Calculated properties

1. tetragonal P4mm BaTiO3(001) ferroelectric capacitor with V(001) electrodes under short-circuit boundary conditions, 17 cation planes thick, ending in BaO, bcc V strained to fit the film, started as one domain, polarity named as it started, at the interface that the polarization points toward: r2SCAN+rVV10 (remark: not checked against measurements; the electrode is strained by up to 5.9%; the film split into two opposed domains, so its polarization and field are only means) areal density of contacts from the film's O to the electrode's V 6.4 per nm², shortest length of contacts from the film's O to the electrode's V 1.81 Å, mean length of contacts from the film's O to the electrode's V 1.81 Å, areal density of contacts from the film's Ba to the electrode's V 31.8 per nm², shortest length of contacts from the film's Ba to the electrode's V 2.88 Å, mean length of contacts from the film's Ba to the electrode's V 3.49 Å